Computed values

DFT-r2SCAN run on ZrO2 (Pca21), Sn on Zr's site finished: nearest-neighbor Sn-O distance (charge state 0) = 2.03 Å, Sn off-site displacement, q = 0 = 0.07 Å
DD-RSH-CAM run on α-Al2O3 (R-3c), Sn on Al's site finished: nearest-neighbor Sn-O distance (charge state +1) = 1.96 Å, Sn off-site displacement, q = +1 = 0.05 Å, nearest-neighbor Sn-O distance (charge state -1) = 2.14 Å, Sn off-site displacement, q = -1 = 0.41 Å
DD-RSH-CAM run on Pb2ZrTiO6 (No. 160), Sn_Pb, Wyckoff 3a site, 9-fold coordinated by O, mean neighbour distance 2.77 Å finished: nearest-neighbor Sn-O distance (charge state +2) = 2.01 Å, Sn off-site displacement, q = +2 = 0.55 Å, nearest-neighbor Sn-O distance (charge state 0) = 2.18 Å, Sn off-site displacement, q = 0 = 0.23 Å
DFT-HSE06 run on α-TeO2 (No. 92), Sn_Te finished: nearest-neighbor Sn-O distance (charge state 0) = 1.94 Å, Sn off-site displacement, q = 0 = 0.37 Å, nearest-neighbor Sn-O distance (charge state -2) = 2.13 Å, Sn off-site displacement, q = -2 = 0.24 Å
DD-RSH-CAM run on YAG (Y3Al5O12), Sn_Al, Wyckoff 16a site, 6-fold coordinated by O, mean neighbour distance 1.92 Å finished: nearest-neighbor Sn-O distance (charge state +1) = 2.02 Å, Sn off-site displacement, q = +1 = 0.00 Å, nearest-neighbor Sn-O distance (charge state -1) = 2.30 Å, Sn off-site displacement, q = -1 = 0.01 Å
DD-RSH-CAM run on tetragonal HfO2, Sn_Hf (remark: this charge state isn't settled) finished: nearest-neighbor Sn-O distance (charge state +2) = 1.99 Å, Sn off-site displacement, q = +2 = 0.05 Å, nearest-neighbor Sn-O distance (charge state 0) = 1.99 Å, Sn off-site displacement, q = 0 = 0.03 Å, nearest-neighbor Sn-O distance (charge state -2) = 2.36 Å, Sn off-site displacement, q = -2 = 0.00 Å
DD-RSH-CAM run on zeta-Nb2O5, Sn_Nb finished: nearest-neighbor Sn-O distance (charge state +1) = 1.93 Å, Sn off-site displacement, q = +1 = 0.23 Å, nearest-neighbor Sn-O distance (charge state 0) = 2.00 Å, Sn off-site displacement, q = 0 = 0.21 Å, nearest-neighbor Sn-O distance (charge state -1) = 1.97 Å, Sn off-site displacement, q = -1 = 0.12 Å